Within PBEsol, Si: the Si(001) surface with 3 Al and 1 O added, structure f76411 is found to have an E_rel (start = 0) of 0.09 eV.